Simulation summary

| Crystal | Space group | Case | Functional | Remark | Result |
|---|---|---|---|---|---|
| In₂Pt₁₂ZrHf | I4/mmm, tetragonal | under biaxial strain of +4.5% in the (110) plane | PET-MAD-S 1.6 (machine-learned potential) | - | energy relative to the unstrained cell 45.74 meV/atom; mean in-plane stress, positive in tension 9.605 GPa |
| HfSiO4 | I41/amd | -0.5% uniaxial strain along [001] | DFT-PBEsol | - | energy relative to the unstrained cell 0.368 meV/atom; uniaxial stress, positive in tension -2.031 GPa |
| Al₂NiCo₃ | Cm, monoclinic | under biaxial strain of +1.6% in the (100) plane | MACE-MPA-0 (machine-learned potential) | - | energy relative to the unstrained cell 0.512 meV/atom; mean in-plane stress, positive in tension 0.285 GPa |
| Pt3SSe3Te2 | Cm | +2% biaxial strain in the (001) plane | PET-OMat-S (machine-learned potential) | - | energy relative to the unstrained cell 7.582 meV/atom; mean in-plane stress, positive in tension 2.678 GPa |
| Cu₄Ni₃Ru | Cmm2, orthorhombic | +3.38% [010]/[100] shear strain | CHGNet 0.3.0 (machine-learned potential) | - | energy relative to the unstrained cell 3.521 meV/atom; shear stress 2.816 GPa |
| CoTa₂ | I4/mcm, tetragonal | uniaxial strain ∥ [110]: +1.5% | DFT-PBEsol | - | energy relative to the unstrained cell 2.086 meV/atom; uniaxial stress, positive in tension 2.897 GPa |
| Sn₃Si₂ | R3m, rhombohedral | uniaxial strain ∥ [112̄0]: +1.6% | PET-OMAD-S (machine-learned potential) | - | energy relative to the unstrained cell 1.357 meV/atom; uniaxial stress, positive in tension 0.970 GPa |
| InN | - | under biaxial strain of +1.5% in the (0001) plane | DFT (LDA) | - | energy relative to the unstrained cell 5.563 meV/atom; mean in-plane stress, positive in tension 3.789 GPa |
| CuCsBr₃ | I4/mmm, tetragonal | uniaxial strain ∥ [001]: +2.4% | DFT-r2SCAN | - | energy relative to the unstrained cell 1.196 meV/atom; uniaxial stress, positive in tension 0.542 GPa |
| WTl₂Br₆ | Fm3̄m, cubic | under biaxial strain of -2% in the (111) plane | PET-OMat-S (machine-learned potential) | - | energy relative to the unstrained cell 2.295 meV/atom; mean in-plane stress, positive in tension -0.572 GPa |
| AuIrBa₂ | R3m, rhombohedral | under biaxial strain of -2.4% in the (0001) plane | DFT-r2SCAN | doubtful | energy relative to the unstrained cell 14.85 meV/atom |
| Al₂Fe₅Cr | I4/mmm, tetragonal | uniaxial strain ∥ [001]: -1.2% | PET-OMat-S (machine-learned potential) | - | energy relative to the unstrained cell 0.909 meV/atom; uniaxial stress, positive in tension -2.202 GPa |
| Sc₅SiSeS₃ | Cm, monoclinic | under biaxial strain of -1.2% in the (010) plane | PET-OMat-S (machine-learned potential) | - | energy relative to the unstrained cell 3.920 meV/atom; mean in-plane stress, positive in tension -2.866 GPa |
| CdAs2 | I4122 | -1.6% biaxial strain in the (100) plane | DFT-PBEsol | - | energy relative to the unstrained cell 2.097 meV/atom; mean in-plane stress, positive in tension -0.820 GPa |
| Pd₅Ti₃ | P4/mmm, tetragonal | uniaxial strain ∥ [100]: +2.4%, transverse dimensions constant | PET-OMat-S (machine-learned potential) | - | energy relative to the unstrained cell 4.860 meV/atom; uniaxial stress, positive in tension 4.083 GPa |
| minium (Pb₃O₄) | - | +2% biaxial strain parallel to (100), zero out-of-plane strain | DFT-PBEsol | - | energy relative to the unstrained cell 3.830 meV/atom; mean in-plane stress, positive in tension 1.936 GPa |
| rhombohedral NbKO₃ | - | +0.75% [112̄0]/[11̄00] shear strain | optPBE-vdW | - | energy relative to the unstrained cell 0.157 meV/atom; shear stress 0.534 GPa |
| 2H-InAs | - | under biaxial strain of +1.6% in the (101̄0) plane | DFT-r2SCAN | - | energy relative to the unstrained cell 4.698 meV/atom; mean in-plane stress, positive in tension 1.637 GPa |
| Li₂RbBrCl₂ | Immm, orthorhombic | uniaxial strain ∥ [010]: -0.8% | DFT-PBEsol | - | energy relative to the unstrained cell 0.120 meV/atom; uniaxial stress, positive in tension -0.204 GPa |
| ZnGaInO₄ | R3m, rhombohedral | +1.5% [112̄0]/[11̄00] shear strain | DFT-r2SCAN | - | energy relative to the unstrained cell 0.479 meV/atom; shear stress 0.869 GPa |
| Mo₃W₄ | I4/mmm, tetragonal | uniaxial strain ∥ [110]: +1% | DFT-r2SCAN | - | energy relative to the unstrained cell 1.731 meV/atom; uniaxial stress, positive in tension 3.678 GPa |
| Ni₇Pt | P6̄m2, hexagonal | uniaxial strain ∥ [112̄0]: +1.5% | SevenNet-0 (machine-learned potential) | - | energy relative to the unstrained cell 1.447 meV/atom; uniaxial stress, positive in tension 2.607 GPa |
| SnY₂C | P6₃/mmc, hexagonal | uniaxial strain ∥ [112̄0]: -2.4% | PET-OMat-S (machine-learned potential) | - | energy relative to the unstrained cell 5.612 meV/atom; uniaxial stress, positive in tension -3.310 GPa |
| Pb₃Mg₂S₃Se₂ | Imm2, orthorhombic | under biaxial strain of +1% in the (001) plane | PET-OMAD-S (machine-learned potential) | - | energy relative to the unstrained cell 1.459 meV/atom; mean in-plane stress, positive in tension 0.930 GPa |